Computed values

Calculations on Mg$_{2}$SCl$_{2}$ (P-3m1, #164) with r2SCAN + SOC yield a VB spin splitting of 0.00 meV, a valence-band spin-splitting coefficient α of 0.00 eV Å, a spin splitting Δ$_{CB}$ of 0.00 meV and a spin-splitting parameter α of the conduction band of 0.00 eV Å.
Calculations on Cs$_{2}$CdBr$_{2}$Cl$_{2}$ (I4/mmm, #139) with r2SCAN + SOC yield a VB spin splitting of 0.00 meV, a valence-band spin-splitting coefficient α of 0.00 eV Å, a spin splitting Δ$_{CB}$ of 0.00 meV and a spin-splitting parameter α of the conduction band of 0.00 eV Å.
Calculations on Na$_{3}$WO$_{4}$Cl (P4/nmm, #129) with r2SCAN + SOC yield a VB spin splitting of 0.00 meV, a valence-band spin-splitting coefficient α of 0.00 eV Å, a spin splitting Δ$_{CB}$ of 0.00 meV and a spin-splitting parameter α of the conduction band of 0.00 eV Å.
Calculations on Cs$_{2}$CaGeCl$_{6}$ (Fm-3m, #225) with r2SCAN + SOC yield a VB spin splitting of 0.00 meV, a valence-band spin-splitting coefficient α of 0.00 eV Å, a spin splitting Δ$_{CB}$ of 0.00 meV and a spin-splitting parameter α of the conduction band of 0.00 eV Å.
With r2SCAN + SOC, we obtain for Li$_{2}$Sn(OH)$_{6}$·2H$_{2}$O (P2$_{1}$/c, #14) a VB spin splitting of 0.00 meV, a valence-band spin-splitting coefficient α of 0.00 eV Å, a spin splitting Δ$_{CB}$ of 0.00 meV and a spin-splitting parameter α of the conduction band of 0.00 eV Å.
With r2SCAN + SOC, we obtain for RbNaMoS$_{4}$ (P2$_{1}$/m, #11) a VB spin splitting of 0.00 meV, a valence-band spin-splitting coefficient α of 0.00 eV Å, a spin splitting Δ$_{CB}$ of 0.00 meV and a spin-splitting parameter α of the conduction band of 0.00 eV Å.
Calculations on Rb$_{2}$Ag$_{2}$SiS$_{4}$ (C2/c, #15) with r2SCAN + SOC yield a VB spin splitting of 0.00 meV, a valence-band spin-splitting coefficient α of 0.00 eV Å, a spin splitting Δ$_{CB}$ of 0.00 meV and a spin-splitting parameter α of the conduction band of 0.00 eV Å.
With r2SCAN + SOC, we obtain for mercuric selenide (Pnma, #62) a VB spin splitting of 0.00 meV, a valence-band spin-splitting coefficient α of 0.00 eV Å, a spin splitting Δ$_{CB}$ of 0.00 meV and a spin-splitting parameter α of the conduction band of 0.00 eV Å.
With r2SCAN + SOC, we obtain for HgRe$_{2}$O$_{8}$ (P-3, #147) a VB spin splitting of 0.00 meV, a valence-band spin-splitting coefficient α of 0.00 eV Å, a spin splitting Δ$_{CB}$ of 0.00 meV and a spin-splitting parameter α of the conduction band of 0.00 eV Å.
With r2SCAN + SOC, we obtain for Cs$_{3}$SrAg$_{2}$(SCN)$_{7}$ (I-42m, #121) a VB spin splitting of 0.00 meV and a spin splitting Δ$_{CB}$ of 0.00 meV.
With r2SCAN + SOC, we obtain for RbPdIO6 (P312) a VB spin splitting of 100 meV and a spin splitting Δ$_{CB}$ of 10 meV.
With r2SCAN + SOC, we obtain for monoclinic K5RbBr6 (C2/m) a VB spin splitting of 0.00 meV, a valence-band spin-splitting coefficient α of 0.00 eV Å, a spin splitting Δ$_{CB}$ of 0.00 meV and a spin-splitting parameter α of the conduction band of 0.00 eV Å.
With r2SCAN + SOC, we obtain for NbO(AsO4) (P4/n) a VB spin splitting of 0.00 meV, a valence-band spin-splitting coefficient α of 0.00 eV Å, a spin splitting Δ$_{CB}$ of 0.00 meV and a spin-splitting parameter α of the conduction band of 0.00 eV Å.
With r2SCAN + SOC, we obtain for C$_{12}$H$_{13}$NO$_{3}$RuSi (P-1, #2) a VB spin splitting of 0.00 meV, a valence-band spin-splitting coefficient α of 0.00 eV Å, a spin splitting Δ$_{CB}$ of 0.00 meV and a spin-splitting parameter α of the conduction band of 0.00 eV Å.
With r2SCAN + SOC, we obtain for Bi$_{4}$CoAl$_{7}$O$_{18}$ (P2, #3) a VB spin splitting of 24 meV, a valence-band spin-splitting coefficient α of 0.10 eV Å, a spin splitting Δ$_{CB}$ of 8 meV and a spin-splitting parameter α of the conduction band of 0.14 eV Å.
With r2SCAN + SOC, we obtain for Rb2Pb2Te2Se (C2/m) a VB spin splitting of 0.00 meV, a valence-band spin-splitting coefficient α of 0.00 eV Å, a spin splitting Δ$_{CB}$ of 0.00 meV and a spin-splitting parameter α of the conduction band of 0.00 eV Å.
With r2SCAN + SOC, we obtain for BiScSe3 (R3m) a VB spin splitting of 85 meV, a valence-band spin-splitting coefficient α of 0.84 eV Å, a spin splitting Δ$_{CB}$ of 270 meV and a spin-splitting parameter α of the conduction band of 2.3 eV Å.
With r2SCAN + SOC, we obtain for K$_{6}$PdAs$_{2}$ (R-3m, #166) a VB spin splitting of 0.00 meV, a valence-band spin-splitting coefficient α of 0.00 eV Å, a spin splitting Δ$_{CB}$ of 0.00 meV and a spin-splitting parameter α of the conduction band of 0.00 eV Å.
With r2SCAN + SOC, we obtain for C36H34O4 (P-1) a VB spin splitting of 0.00 meV, a valence-band spin-splitting coefficient α of 0.00 eV Å, a spin splitting Δ$_{CB}$ of 0.00 meV and a spin-splitting parameter α of the conduction band of 0.00 eV Å.
With r2SCAN + SOC, we obtain for ordered AuIn$_{0.5}$Ga$_{0.5}$O$_{3}$ (C2/c, #15) a VB spin splitting of 0.00 meV, a valence-band spin-splitting coefficient α of 0.00 eV Å, a spin splitting Δ$_{CB}$ of 0.00 meV and a spin-splitting parameter α of the conduction band of 0.00 eV Å.
Calculations on La2InSbO7 (Imma) with r2SCAN + SOC yield a VB spin splitting of 0.00 meV, a valence-band spin-splitting coefficient α of 0.00 eV Å, a spin splitting Δ$_{CB}$ of 0.00 meV and a spin-splitting parameter α of the conduction band of 0.00 eV Å.
With r2SCAN + SOC, we obtain for Ba$_{2}$(O$_{2}$)F$_{2}$ (P2$_{1}$/c, #14) a VB spin splitting of 0.00 meV, a valence-band spin-splitting coefficient α of 0.00 eV Å, a spin splitting Δ$_{CB}$ of 0.00 meV and a spin-splitting parameter α of the conduction band of 0.00 eV Å.
Calculations on Sr$_{4}$CeHfO$_{8}$ (P2/m, #10) with r2SCAN + SOC yield a VB spin splitting of 0.00 meV, a valence-band spin-splitting coefficient α of 0.00 eV Å, a spin splitting Δ$_{CB}$ of 0.00 meV and a spin-splitting parameter α of the conduction band of 0.00 eV Å.
With r2SCAN + SOC, we obtain for Cd$_{3}$AsBrCl$_{2}$ (Pm, #6) a VB spin splitting of 0.00 meV, a valence-band spin-splitting coefficient α of 0.08 eV Å, a spin splitting Δ$_{CB}$ of 0.00 meV and a spin-splitting parameter α of the conduction band of 0.09 eV Å.